DFT results

amorphous indium-zinc oxide (1:2 In:Zn), O atom (bonded to 4 Zn; 3.41 Å from the defect) at interstitial H (charge -1; as H on metal; nearest metals Zn at 1.6 Å, Zn at 1.9 Å, In at 2.2 Å, Zn at 3.0 Å and In at 3.4 Å); HSE06 on r2SCAN geometries (remark: such values missed their lab check; a learned potential made the glass; usually not the lowest form at this charge); quadrupole coupling C_Q of ¹⁷O 3.48 MHz